DFT results

Compound, Space group, Case, lab value, Theory, Remark, Result
ordered BaMg0.75Zn0.25, #123, +2.4% (001) biaxial strain, -, r2SCAN+SOC, -, volume 40.5 Å³ per atom
MnSe, P63/mmc, -, "MnSe (cubic, Fm-3m): Debye temperature = 360 K", SOGGA, not the ground state, longitudinal speed of sound in a polycrystal 3.757 km/s; transverse speed of sound in a polycrystal 2.268 km/s; elastic Debye temperature 291.1 K
YTi3N4, #194, -, -, HSE, -, density of states within about 0.4 eV of the Fermi level 0.295 states/eV per atom
Hf2VSe4Te2, C2/m, -, -, v2-sregTM, -, calculated band gap 0.00 eV
CeZnIn, P63/mmc, -, -, HSEsol, "doubtful: the run may have ended in a false, metastable or unconverged electronic or spin state", magnetic moment 0.49 μB per atom
Ti3Ru2Cu, P-3m1, on the lattice of Ti3Co2Cu, -, WC, -, density of states within about 0.2 eV of the Fermi level 0.590 states/eV per atom
β-BaCu2S2, -, shear strain of +1.8% between the [001] and [100] directions, "unstrained BaCu2S2 (α, Pnma): band gap = 2.3 eV", PBE0, -, calculated smallest direct gap 1.539 eV
Li2MgCdF6, #123, -, -, rev-vdW-DF2, doubtful, hole mass (harmonic mean over directions) 0.859 m_e